crystal, case, theory, Wiberg bond index (WBI) for the In-P bond to the departing group, IAO partial charge of the central In [e], net atomic charge of the leaving P from IAO population analysis [e]
the first transition state in the aqueous cleavage of the In-P bond of In(OH)2(H2O)-PH2 (a cluster model of InP) by acid hydrolysis with H3O⁺, "1 further explicit water, etchant at 1 mol/L, hydrolysis; at this point: 2 H transfers", ωB97M-V/SMD//B3LYP-D4, 0.73, 1.46, -0.05
the first intermediate in the aqueous oxidation of the In-P bond of In(OH)2(H2O)-PH2 (a cluster model of InP) by H2O2, "1 further explicit water, etchant at 1 mol/L, multistep oxidation; at this point: with the bond whole and no new group other than water on the metal after the oxidant has split", ωB97M-V/SMD//B3LYP-D4, 0.72, 1.41, 0.89
INT2 of the aqueous Br2 oxidation of the In-P bond in the In(OH)2(H2O)-PH2 cluster model of InP, "3 further explicit waters, etchant at 1 mol/L, multistep oxidation; at this point: with the bond whole and no new group other than water on the metal after the oxidant has split", ωB97M-V/SMD//B3LYP-D4, 0.35, 1.47, 0.33